Calculated properties

DFT (PBEsol) run on Ti4ZnN3 (P63/mmc), Bi substituting for Ti (6-fold site), 12.5% Bi finished: density of states within about 0.4 eV of the Fermi energy = 0.450 states/eV per atom
optB88-vdW run on hexagonal MgV4AlC2 (P-6m2, hexagonal), neutral missing carbon atom (Va_C), 32-atom cell finished: density of states within about 0.4 eV of the Fermi energy = 0.784 states/eV per atom